{"formula": "Ir(111) with a quarter monolayer of O adsorbed at fcc hollows in a (2×2) pattern", "case": "surface Ir atom (bonded to 9 Ir, and to I of the adsorbate; 1.2 Å below the adsorbate-free surface's top heavy atom; one of 5 alike) beside reacted TiI4 (split into I3Ti (on Ir and O) and I (on Ir)), coverage 0.98 per nm²", "xc": "PBEsol ΔSCF on r2SCAN+rVV10 geometries", "remark": "its lab check passed, but had no case like this; other products may be lower", "Ir 4f7/2 core-level binding energy (CLBE, Fermi-level reference, aligned to one measured peak) [eV]": 60.45, "XPS chemical shift of Ir 4f7/2 from the substrate component [eV]": -0.35}